DFT results

At the r2SCAN with semicore states level, an O atom (bonded to 1 In, 2 Ga and 1 Zn at 1.85 to 2.33 Å) in a-In–Ga–Zn–O with cation ratio In:Ga:Zn = 1:2:1 (no defects, quench #6) (remark: such values missed their lab check; a learned potential made the glass) shows a ¹⁷O NMR quadrupolar coupling parameter C_Q of 4.03 MHz.